When an O atom (neighbours Ga at 1.84 Å (which has 4 O), Ga at 1.91 Å (3 O), Ga at 2.00 Å (5 O); 3.38 Å from the defect) at an O vacancy holding one H (charge 0; as H on metal; the missing O was bonded to 3 Ga; nearest metals Ga at 1.8 Å, Ga at 2.0 Å, Ga at 2.1 Å, Ga at 3.2 Å and Ga at 3.4 Å) in amorphous oxide of Ga and Zn in the atomic ratio 5:1 is calculated with HSE06 on r2SCAN geometries (remark: not checked against measurements; a learned potential made the glass; it may ionize in a larger cell; this form is never the stable one in HSE06), the A_iso(¹⁷O) is -76.8 MHz, the ¹⁷O hyperfine tensor eigenvalue closest to zero is -67.0 MHz, the ¹⁷O HFC tensor principal value of intermediate magnitude is -67.2 MHz and the principal value of A(¹⁷O) with the largest magnitude is -96.2 MHz.
When an O atom (neighbours In at 2.05 Å (which has 4 O), In at 2.21 Å (5 O), In at 2.22 Å (5 O); 3.24 Å from the defect) at an O vacancy (charge +1; the missing O was bonded to 1 In, 1 Ga and 1 Zn; nearest metals Ga at 1.9 Å, In at 2.1 Å, Zn at 2.7 Å, Zn at 2.8 Å and Zn at 3.4 Å) in amorphous InGaZnO₄ with a low mass density of 5.53 g cm⁻³ is calculated with HSE06 on r2SCAN geometries (remark: not checked against measurements; a learned potential made the glass; it may ionize in a larger cell; this form is never the stable one in HSE06), the A_iso(¹⁷O) is -39.1 MHz, the ¹⁷O hyperfine tensor eigenvalue closest to zero is -28.2 MHz, the ¹⁷O HFC tensor principal value of intermediate magnitude is -28.6 MHz and the principal value of A(¹⁷O) with the largest magnitude is -60.4 MHz.
We ran HSE06 on r2SCAN geometries on an O atom (neighbours Ga at 1.82 Å (which has 3 O), Ga at 1.92 Å (4 O), In at 2.11 Å (6 O); 3.21 Å from the defect) at an O vacancy (charge +1; the missing O was bonded to 3 Ga; nearest metals Ga at 2.0 Å, Ga at 2.1 Å, Ga at 2.4 Å, Ga at 2.8 Å and Ga at 3.3 Å) in amorphous oxide of In and Ga in the atomic ratio 1:2 (remark: not checked against measurements; a learned potential made the glass; this form is never the stable one in HSE06) and found that its A_iso(¹⁷O) is -29.1 MHz, its ¹⁷O hyperfine tensor eigenvalue closest to zero is -20.7 MHz, its ¹⁷O HFC tensor principal value of intermediate magnitude is -20.9 MHz and its principal value of A(¹⁷O) with the largest magnitude is -45.8 MHz.
We ran HSE06 on r2SCAN geometries on an O atom (neighbours In at 2.23 Å (which has 6 O), In at 2.36 Å (6 O), Zn at 2.38 Å (5 O), In at 2.39 Å (4 O), In at 2.40 Å (6 O); 2.5 Å from the defect) at an O vacancy (charge +1; the missing O was bonded to 2 In and 2 Zn; nearest metals In at 1.7 Å, In at 2.1 Å, Zn at 2.4 Å, Zn at 2.7 Å and Zn at 2.9 Å) in amorphous In-Ga-Zn oxide (In:Ga:Zn = 5:1:6) (remark: not checked against measurements; a learned potential made the glass; it may ionize in a larger cell; this form is never the stable one in HSE06) and found that its A_iso(¹⁷O) is -46.9 MHz, its ¹⁷O hyperfine tensor eigenvalue closest to zero is -34.6 MHz, its ¹⁷O HFC tensor principal value of intermediate magnitude is -34.9 MHz and its principal value of A(¹⁷O) with the largest magnitude is -71.0 MHz.
We ran r²SCAN on an O atom (neighbours Ga at 1.83 Å (which has 4 O), Zn at 1.88 Å (3 O), Zn at 2.02 Å (4 O); 2.81 Å from the defect) at an O vacancy (charge +1; the missing O was bonded to 2 Ga and 1 Zn; nearest metals Zn at 1.5 Å, Ga at 1.8 Å, Ga at 3.0 Å, Ga at 3.1 Å and Ga at 3.3 Å) in amorphous oxide of Ga and Zn in the atomic ratio 1:1 (remark: not checked against measurements; a learned potential made the glass; this form is never the stable one in HSE06) and found that its A_iso(¹⁷O) is -87.0 MHz, its ¹⁷O hyperfine tensor eigenvalue closest to zero is -69.0 MHz, its ¹⁷O HFC tensor principal value of intermediate magnitude is -69.0 MHz and its principal value of A(¹⁷O) with the largest magnitude is -124 MHz.
When an O atom (neighbours In at 2.11 Å (which has 4 O), In at 2.18 Å (6 O), In at 2.24 Å (6 O), In at 2.49 Å (7 O); 3.71 Å from the defect) at an O vacancy (charge +1; the missing O was bonded to 4 In; nearest metals In at 2.2 Å, In at 2.3 Å, In at 2.4 Å and In at 2.7 Å) in amorphous oxide with a metal composition of In:Ga:Zn = 10:1:1 is calculated with HSE06 on r2SCAN geometries (remark: not checked against measurements; a learned potential made the glass; it may ionize in a larger cell; this form is never the stable one in HSE06), the A_iso(¹⁷O) is -25.7 MHz, the ¹⁷O hyperfine tensor eigenvalue closest to zero is -18.9 MHz, the ¹⁷O HFC tensor principal value of intermediate magnitude is -19.1 MHz and the principal value of A(¹⁷O) with the largest magnitude is -39.1 MHz.
When an O atom (neighbours Ga at 1.85 Å (which has 4 O), Ga at 1.88 Å (4 O), In at 2.12 Å (6 O); 2.48 Å from the defect) at an O vacancy (charge +1; the missing O was bonded to 1 In and 2 Ga; nearest metals In at 2.0 Å, Ga at 2.0 Å, Ga at 3.1 Å, Ga at 3.1 Å and Ga at 3.5 Å) in amorphous oxide of In and Ga in the atomic ratio 1:5 is calculated with HSE06 on r2SCAN geometries (remark: not checked against measurements; a learned potential made the glass; this form is never the stable one in HSE06), the A_iso(¹⁷O) is -43.9 MHz, the ¹⁷O hyperfine tensor eigenvalue closest to zero is -35.5 MHz, the ¹⁷O HFC tensor principal value of intermediate magnitude is -35.6 MHz and the principal value of A(¹⁷O) with the largest magnitude is -60.6 MHz.
We ran LAK on r2SCAN geometries on an O atom (neighbours Ga at 1.83 Å (which has 4 O), Zn at 1.98 Å (4 O), Zn at 2.15 Å (4 O); 2.41 Å from the defect) at interstitial H (charge 0; as H on metal; nearest metals Zn at 1.7 Å, Zn at 1.9 Å, Zn at 2.7 Å, In at 2.8 Å and Zn at 2.8 Å) in amorphous In-Ga-Zn oxide (In:Ga:Zn = 1:3:2) (remark: a learned potential made the glass; this form is never the stable one in HSE06) and found that its A_iso(¹⁷O) is -46.1 MHz, its ¹⁷O hyperfine tensor eigenvalue closest to zero is -28.4 MHz, its ¹⁷O HFC tensor principal value of intermediate magnitude is -28.8 MHz and its principal value of A(¹⁷O) with the largest magnitude is -81.1 MHz.
When an O atom (neighbours Ga at 1.86 Å (which has 3 O), Ga at 1.93 Å (5 O), Ga at 1.95 Å (6 O); 2.8 Å from the defect) at an O vacancy holding one H (charge 0; as H on metal; the missing O was bonded to 3 Ga; nearest metals Ga at 1.7 Å, Ga at 1.8 Å, Ga at 1.9 Å, Ga at 3.3 Å and Ga at 3.3 Å) in Ga₂O₃ in the amorphous phase is calculated with r²SCAN (remark: not checked against measurements; a learned potential made the glass; this form is never the stable one in HSE06), the A_iso(¹⁷O) is -70.0 MHz, the ¹⁷O hyperfine tensor eigenvalue closest to zero is -55.0 MHz, the ¹⁷O HFC tensor principal value of intermediate magnitude is -55.0 MHz and the principal value of A(¹⁷O) with the largest magnitude is -99.0 MHz.
When an O atom (neighbours Ga at 2.05 Å (which has 5 O), In at 2.14 Å (5 O), In at 2.16 Å (6 O), In at 2.25 Å (4 O); 5.12 Å from the defect) at an O vacancy holding one H (charge 0; as H on metal; the missing O was bonded to 1 In and 2 Ga; nearest metals In at 2.0 Å, Zn at 2.2 Å, In at 3.1 Å, Ga at 3.2 Å and Ga at 3.2 Å) in amorphous oxide with a metal composition of In:Ga:Zn = 2:3:1 is calculated with r²SCAN (remark: not checked against measurements; a learned potential made the glass; this form is never the stable one in HSE06), the A_iso(¹⁷O) is -68.3 MHz, the ¹⁷O hyperfine tensor eigenvalue closest to zero is -56.3 MHz, the ¹⁷O HFC tensor principal value of intermediate magnitude is -56.5 MHz and the principal value of A(¹⁷O) with the largest magnitude is -92.2 MHz.
We ran LAK on r2SCAN geometries on an O atom (neighbours Zn at 1.90 Å (which has 4 O), Zn at 1.95 Å (4 O), In at 2.08 Å (4 O); 2.97 Å from the defect) at an O vacancy (charge +1; the missing O was bonded to 1 In and 2 Zn; nearest metals Zn at 1.9 Å, In at 2.0 Å, Zn at 2.9 Å, Zn at 3.3 Å and Zn at 3.4 Å) in amorphous In-Zn oxide (In:Zn = 1:2) (remark: not checked against measurements; a learned potential made the glass; it may ionize in a larger cell; this form is never the stable one in HSE06) and found that its A_iso(¹⁷O) is -106 MHz, its ¹⁷O hyperfine tensor eigenvalue closest to zero is -91.0 MHz, its ¹⁷O HFC tensor principal value of intermediate magnitude is -92.0 MHz and its principal value of A(¹⁷O) with the largest magnitude is -135 MHz.
When an O atom (neighbours Ga at 1.84 Å (which has 3 O), Zn at 2.00 Å (4 O), Zn at 2.04 Å (4 O), Zn at 2.22 Å (4 O); 2.8 Å from the defect) at an O vacancy (charge +1; the missing O was bonded to 1 Ga and 2 Zn; nearest metals Ga at 1.8 Å, Zn at 1.9 Å, Zn at 2.0 Å, Zn at 3.2 Å and Ga at 3.2 Å) in amorphous oxide of Ga and Zn in the atomic ratio 1:5 is calculated with r²SCAN (remark: not checked against measurements; a learned potential made the glass; this form is never the stable one in HSE06), the A_iso(¹⁷O) is -50.8 MHz, the ¹⁷O hyperfine tensor eigenvalue closest to zero is -38.0 MHz, the ¹⁷O HFC tensor principal value of intermediate magnitude is -38.2 MHz and the principal value of A(¹⁷O) with the largest magnitude is -76.1 MHz.
We ran LAK on r2SCAN geometries on an O atom (neighbours Ga at 1.88 Å (which has 3 O), In at 2.17 Å (5 O), In at 2.18 Å (6 O), Zn at 2.44 Å (6 O); 3.19 Å from the defect) at an O vacancy holding one H (charge 0; as H on metal; the missing O was bonded to 3 In and 1 Ga; nearest metals Ga at 1.8 Å, In at 2.4 Å, In at 2.5 Å, In at 2.6 Å and Ga at 3.4 Å) in amorphous In-Ga-Zn oxide (In:Ga:Zn = 2:1:2) (remark: not checked against measurements; a learned potential made the glass; it may ionize in a larger cell; this form is never the stable one in HSE06) and found that its A_iso(¹⁷O) is -52.8 MHz, its ¹⁷O hyperfine tensor eigenvalue closest to zero is -41.7 MHz, its ¹⁷O HFC tensor principal value of intermediate magnitude is -41.9 MHz and its principal value of A(¹⁷O) with the largest magnitude is -74.9 MHz.
When an O atom (neighbours Ga at 1.94 Å (which has 3 O), Zn at 2.00 Å (4 O), Zn at 2.01 Å (4 O), In at 2.25 Å (6 O); 2.6 Å from the defect) at an O vacancy (charge +1; the missing O was bonded to 1 Ga and 3 Zn; nearest metals Ga at 1.7 Å, Zn at 2.1 Å, Zn at 2.4 Å, Zn at 2.7 Å and Zn at 3.3 Å) in amorphous oxide with a metal composition of In:Ga:Zn = 1:3:6 is calculated with HSE06 on r2SCAN geometries (remark: not checked against measurements; a learned potential made the glass; this form is never the stable one in HSE06), the A_iso(¹⁷O) is -126 MHz, the ¹⁷O hyperfine tensor eigenvalue closest to zero is -112 MHz, the ¹⁷O HFC tensor principal value of intermediate magnitude is -112 MHz and the principal value of A(¹⁷O) with the largest magnitude is -154 MHz.
We ran LAK on r2SCAN geometries on an O atom (neighbours Zn at 1.89 Å (which has 3 O), Zn at 1.99 Å (4 O), In at 2.22 Å (4 O), In at 2.35 Å (6 O); 2.11 Å from the defect) at an O vacancy holding one H (charge 0; as H on metal; the missing O was bonded to 2 In and 2 Zn; nearest metals In at 1.9 Å, In at 2.2 Å, Zn at 2.3 Å, Zn at 2.5 Å and In at 3.5 Å) in amorphous oxide with a metal composition of In:Ga:Zn = 1:1:4 (remark: not checked against measurements; a learned potential made the glass; it may ionize in a larger cell; this form is never the stable one in HSE06) and found that its A_iso(¹⁷O) is -44.4 MHz, its ¹⁷O hyperfine tensor eigenvalue closest to zero is -32.3 MHz, its ¹⁷O HFC tensor principal value of intermediate magnitude is -32.7 MHz and its principal value of A(¹⁷O) with the largest magnitude is -68.1 MHz.
When an O atom (neighbours In at 2.04 Å (which has 4 O), In at 2.15 Å (6 O), In at 2.20 Å (5 O), In at 2.24 Å (6 O); 2.71 Å from the defect) at an O vacancy (charge +1; the missing O was bonded to 3 In and 1 Ga; nearest metals In at 1.9 Å, Ga at 2.2 Å, In at 2.7 Å, In at 3.4 Å and In at 3.6 Å) in amorphous In-Ga-Zn oxide (In:Ga:Zn = 2:1:1) is calculated with r²SCAN (remark: not checked against measurements; a learned potential made the glass; this form is never the stable one in HSE06), the A_iso(¹⁷O) is -60.6 MHz, the ¹⁷O hyperfine tensor eigenvalue closest to zero is -51.0 MHz, the ¹⁷O HFC tensor principal value of intermediate magnitude is -51.3 MHz and the principal value of A(¹⁷O) with the largest magnitude is -79.4 MHz.
When an O atom (neighbours Ga at 1.88 Å (which has 4 O), In at 2.03 Å (4 O), In at 2.19 Å (5 O); 2.25 Å from the defect) at an O vacancy (charge +1; the missing O was bonded to 3 In and 1 Ga; nearest metals In at 1.9 Å, In at 2.1 Å, Ga at 2.4 Å, In at 2.6 Å and In at 3.8 Å) in amorphous oxide of In and Ga in the atomic ratio 1:1 is calculated with r²SCAN (remark: not checked against measurements; a learned potential made the glass; this form is never the stable one in HSE06), the A_iso(¹⁷O) is -53.5 MHz, the ¹⁷O hyperfine tensor eigenvalue closest to zero is -44.2 MHz, the ¹⁷O HFC tensor principal value of intermediate magnitude is -44.4 MHz and the principal value of A(¹⁷O) with the largest magnitude is -71.8 MHz.
When an O atom (neighbours Ga at 1.84 Å (which has 4 O), Zn at 2.02 Å (4 O), In at 2.19 Å (6 O), In at 2.46 Å (5 O); 2.84 Å from the defect) at an O vacancy (charge +1; the missing O was bonded to 1 In, 1 Ga and 1 Zn; nearest metals In at 1.9 Å, Zn at 2.0 Å, Ga at 2.7 Å, Zn at 3.4 Å and Ga at 3.5 Å) in amorphous oxide with a metal composition of In:Ga:Zn = 1:2:1 is calculated with r²SCAN (remark: not checked against measurements; a learned potential made the glass; it may ionize in a larger cell; this form is never the stable one in HSE06), the A_iso(¹⁷O) is -92.0 MHz, the ¹⁷O hyperfine tensor eigenvalue closest to zero is -82.0 MHz, the ¹⁷O HFC tensor principal value of intermediate magnitude is -82.0 MHz and the principal value of A(¹⁷O) with the largest magnitude is -111 MHz.
We ran HSE06 on r2SCAN geometries on an O atom (neighbours Zn at 1.91 Å (which has 4 O), Zn at 2.06 Å (4 O), In at 2.10 Å (5 O), In at 2.27 Å (6 O); H at 2.20 Å; 2.2 Å from the defect) at interstitial H (charge 0; as H on metal; nearest metals Zn at 1.6 Å, Zn at 1.9 Å, In at 2.4 Å, Zn at 3.1 Å and Zn at 3.2 Å) in amorphous In-Zn oxide (In:Zn = 1:1) (remark: a learned potential made the glass; the structure isn't a minimum in HSE06; this form is never the stable one in HSE06) and found that its A_iso(¹⁷O) is -26.0 MHz, its ¹⁷O hyperfine tensor eigenvalue closest to zero is 0.2 MHz, its ¹⁷O HFC tensor principal value of intermediate magnitude is 0.5 MHz and its principal value of A(¹⁷O) with the largest magnitude is -78.7 MHz.
When an O atom (neighbours In at 2.15 Å (which has 4 O), In at 2.17 Å (6 O), In at 2.17 Å (5 O), In at 2.22 Å (5 O); 3.5 Å from the defect) at an O vacancy (charge +1; the missing O was bonded to 2 In and 1 Zn; nearest metals Zn at 2.0 Å, In at 2.0 Å, In at 2.0 Å, In at 3.6 Å and Zn at 3.6 Å) in amorphous oxide of In and Zn in the atomic ratio 2:1 is calculated with r²SCAN (remark: not checked against measurements; a learned potential made the glass; the structure isn't a minimum in HSE06; it may ionize in a larger cell; this form is never the stable one in HSE06), the A_iso(¹⁷O) is -39.7 MHz, the ¹⁷O hyperfine tensor eigenvalue closest to zero is -31.1 MHz, the ¹⁷O HFC tensor principal value of intermediate magnitude is -31.3 MHz and the principal value of A(¹⁷O) with the largest magnitude is -56.6 MHz.
When an O atom (neighbours Zn at 1.87 Å (which has 4 O), In at 2.12 Å (5 O), In at 2.15 Å (6 O), Zn at 2.23 Å (5 O); 2.39 Å from the defect) at interstitial H (charge 0; as H on metal; nearest metals Zn at 1.8 Å, Ga at 2.7 Å, Zn at 2.9 Å, In at 2.9 Å and In at 3.2 Å) in amorphous oxide with a metal composition of In:Ga:Zn = 1:1:2 is calculated with r²SCAN (remark: a learned potential made the glass; the structure isn't a minimum in HSE06; this form is never the stable one in HSE06), the A_iso(¹⁷O) is -47.8 MHz, the ¹⁷O hyperfine tensor eigenvalue closest to zero is -34.5 MHz, the ¹⁷O HFC tensor principal value of intermediate magnitude is -34.7 MHz and the principal value of A(¹⁷O) with the largest magnitude is -74.4 MHz.
When an O atom (neighbours Zn at 1.96 Å (which has 4 O), In at 2.04 Å (5 O), In at 2.10 Å (6 O); 2.44 Å from the defect) at interstitial H (charge 0; as H on metal; nearest metals Zn at 1.7 Å, In at 2.6 Å, In at 2.7 Å, Zn at 3.0 Å and Ga at 3.0 Å) in amorphous oxide with a metal composition of In:Ga:Zn = 3:1:2 is calculated with LAK on r2SCAN geometries (remark: a learned potential made the glass; the structure isn't a minimum in HSE06; this form is never the stable one in HSE06), the A_iso(¹⁷O) is -58.2 MHz, the ¹⁷O hyperfine tensor eigenvalue closest to zero is -43.0 MHz, the ¹⁷O HFC tensor principal value of intermediate magnitude is -43.3 MHz and the principal value of A(¹⁷O) with the largest magnitude is -88.4 MHz.
When an O atom (neighbours Ga at 1.85 Å (which has 3 O), Ga at 1.86 Å (4 O), Ga at 1.94 Å (4 O); 1.86 Å from the defect) at an O vacancy (charge +1; the missing O was bonded to 3 Ga; nearest metals Ga at 1.6 Å, Ga at 1.9 Å, Ga at 2.4 Å, Zn at 3.5 Å and Zn at 3.7 Å) in amorphous oxide of Ga and Zn in the atomic ratio 1:2 is calculated with HSE06 on r2SCAN geometries (remark: not checked against measurements; a learned potential made the glass; this form is never the stable one in HSE06), the A_iso(¹⁷O) is -76.0 MHz, the ¹⁷O hyperfine tensor eigenvalue closest to zero is -63.0 MHz, the ¹⁷O HFC tensor principal value of intermediate magnitude is -63.0 MHz and the principal value of A(¹⁷O) with the largest magnitude is -102 MHz.
When an O atom (neighbours Zn at 1.92 Å (which has 4 O), Zn at 1.99 Å (4 O), Zn at 2.01 Å (4 O), In at 2.21 Å (5 O); 2.47 Å from the defect) at interstitial H (charge 0; as H on metal; nearest metals Zn at 1.7 Å, Zn at 1.8 Å, Zn at 2.9 Å, Zn at 3.2 Å and Zn at 3.2 Å) in amorphous oxide of In and Zn in the atomic ratio 1:5 is calculated with r²SCAN (remark: a learned potential made the glass; this form is never the stable one in HSE06), the A_iso(¹⁷O) is -29.2 MHz, the ¹⁷O hyperfine tensor eigenvalue closest to zero is -12.9 MHz, the ¹⁷O HFC tensor principal value of intermediate magnitude is -13.1 MHz and the principal value of A(¹⁷O) with the largest magnitude is -61.6 MHz.